Computed values

Within rev-vdW-DF2, the reaction RhO(Cp)* → Rh(Cp)* + O* on Rh(211) (remark: the barrier may be far too high, as the path may not begin at the reactant's lowest pose) is found to have a Rh-O distance in the transition state (breaking bond) of 2.38 Å, a magnitude of the transition state's imaginary frequency (rigid slab) of 157 cm-1, a net Bader charge on the adsorbate in the transition state of -0.68 e and a zero-point correction to the forward barrier of 0.00 eV.